According to vdW-DF3-opt1, YScO₄ (Cm) ((001) plane strained biaxially by +1%) has a calculated minimum direct band gap of 3.553 eV.